Simulation summary

model SiOCH: methylated a-SiO₂, 2.8 Si-CH₃ nm⁻², 1.4 OH nm⁻², reaction O-H* + AlHMe2 → O-AlMe2* + H2 (AlHMe2 = hydridodimethylaluminium), 1.45 nm² cell by rev-vdW-DF2//r²SCAN+rVV10 (remark: not checked against measurements; one patch of a glass that a learned potential made; the slab may have a lower form) → reaction energy from the separated reactants to the adsorbed products -1.89 eV, reaction energy between isolated reactants and isolated products -1.84 eV, E_des of the gaseous product 0.06 eV